First-principles data

## bare anatase TiO2(101), surface Ti atom (bonded to 5 O, and to Cl of the adsorbate; 0.8 Å below the adsorbate-free surface's top heavy atom) beside intact adsorbed Cl2, coverage 0.86 per nm²
r²SCAN+rVV10 results
shortest bond length Ti-O: 1.79 Å
longest bond length Ti-O: 2.04 Å
bond length Ti-Cl (to the adsorbate): 2.84 Å